ZrSrN2 (R-3m), temperature: 300 by Boltzmann equation in PET-MAD, on a structure that the potential relaxed and DFT didn't -> wave-like tunneling fraction of κL at 300 K from the Boltzmann transport equation with a machine learning potential 4.92 %, relative contribution of four-phonon processes to the scattering of heat-carrying modes at 300 K, from the Boltzmann transport equation with a machine-learned potential 17.2 %, phonon mean-free-path at a normalised accumulated thermal conductivity of 0.5 at 300 K (Peierls–Boltzmann equation, ML interatomic potential) 11.2 nm, phonon thermal conductivity along a at 300 K from the BTE with MLIP force constants 6.81 W/m-K, κph,b (300 K, MLIP + BTE) 6.81 W/m-K, lattice thermal conductivity along [001] at 300 K obtained by solving the BTE with MLIP force constants 6.07 W/m-K
Sr5Si7 (P2_1/m) by r2SCAN+rVV10 -> shear elastic modulus 34 GPa, E-modulus 82 GPa
Y2BC2(110) surface (I4/mmm) by DFT (r2SCAN) -> surface energy γ 1.2 J/m^2
Ge2Te3 (C2/m), temperature: 300 by r2SCAN+rVV10 -> κ_lat along the highest-conductivity axis (T = 300 K, r2SCAN+rVV10) 0.60 W/m-K, average LTC at 300 K excluding isotope scattering, from r2SCAN Boltzmann transport calculations 0.55 W/m-K, relative weight of four-phonon processes in the scattering of heat-conducting phonons at 300 K (r2SCAN Boltzmann transport) 23.8 %, phonon mean free path at which the normalized cumulative κL reaches 0.5 (BTE with r2SCAN, T = 300 K) 3.7 nm, a-axis lattice thermal conductivity at 300 K (r2SCAN, phonon BTE) 0.62 W/m-K, phonon thermal conductivity along b at 300 K from r²SCAN Boltzmann transport calculations 0.65 W/m-K
CuPd6U (P4/mmm) by DFT (r2SCAN) -> density 12.38 g/cc, decomposition energy (negative if stable) 8 meV per atom, crystal binding energy relative to isolated atoms 4.66 eV/atom, D(EF) 0.47 per eV per atom
CdCu2O4 (I4_1/a) by r2SCANh, of the electrons alone, at long wavelengths -> birefringence 0.655, optical refractive index 2.802
SrLaMgNbO6 (Pc), (010) surface by DFT (r2SCAN) -> surface energy γ 1.3 J/m^2
FeSn2 (I4/mcm) by DFT (r2SCAN) -> hyperbolic bandwidth 0.00 eV, CIE 1976 a,b chroma 3, CIELAB L* 84, a* value 1, b* (yellowness/blueness) -3, lowest plasma energy Ep over electric-field directions 2.57 eV
Mn3Pt (P63/mmc) by r2SCAN, for the best-conducting or the mean polarisation (remark: above a zero of ε1 at 1.11 eV that is too damped to count) -> lowest plasmon energy (best-conducting or mean polarization) 11.17 eV
Rb2Te3(210) surface (Pnma) by r2SCAN+rVV10 -> surface energy γ 0.3 J/m^2
V8O (P4_2/mnm) by DFT (r2SCAN) -> shear elastic modulus 72 GPa, E-modulus 193 GPa
CaSb2Te4 (R-3m) by Boltzmann equation in r2SCAN+rVV10 -> relative coherence contribution to the lattice thermal conductivity at 300 K (BTE, r2SCAN) 6.22 %, ratio of maximum to minimum directional lattice thermal conductivity at 300 K from the Boltzmann transport equation with the r2SCAN functional 3.09, minimum over directions of the lattice thermal conductivity κl at 300 K from r2SCAN Boltzmann transport 0.87 W/m-K, mean phonon Γ/ω at 300 K (r2SCAN BTE) 1.89 %, direction-averaged lattice contribution to the thermal conductivity at 300 K from Boltzmann transport theory at the r2SCAN level 2.07 W/m-K